{"formula": "m-HfO2", "case": "defect pair of Si incorporated on the Hf sublattice and Sr incorporated on the Hf sublattice, net charge -2 e", "xc": "r2SCAN", "Bader partial charge q on one oxygen atom lying 3.6 Å from the defect center [e]": -1.34, "Bader partial charge q on one oxygen atom lying 3.7 Å from the defect center [e]": -1.33, "Bader partial charge q on one oxygen atom lying 3.8 Å from the defect center [e]": -1.29, "Bader partial charge q on one hafnium atom lying 3.8 Å from the defect center [e]": 2.61, "Bader partial charge q on one oxygen atom lying 3.9 Å from the defect center [e]": -1.35, "Bader partial charge q on one oxygen atom lying 4.1 Å from the defect center [e]": -1.31}